Calculations on an unsupported 5-cation-layer ZrO2 (111) slab cleaved from the cubic Fm-3m phase (at -1.5% biaxial strain, bare, held to its symmetry) with one-shot HSE06 on r2SCAN+rVV10 orbitals and geometries (remark: not checked against measurements; keeps its phase only while its symmetry is held; the k-mesh can miss a band edge) yield an EA (bulk band edge, mean of both faces) of 2.92 eV.

Calculations on a freestanding (110)-oriented film of TiO2 in the α-PbO2 structure (Pbcn, 2 cation layers thick) (Miller indices referred to a 4.5 × 5.5 × 4.9 Å cell, clean surface) with HSE06 on r2SCAN+rVV10 geometries (remark: not checked against measurements; the k-mesh can miss a band edge) yield an EA (bulk band edge, mean of both faces) of 3.73 eV.